Within GGA-PBEsol, the (110) face of TiMnFePt intermetallic (space group F-43m, #216) (8.5 Å film) (remark: doubtful) is found to have a surface energy of 2.29 J m⁻².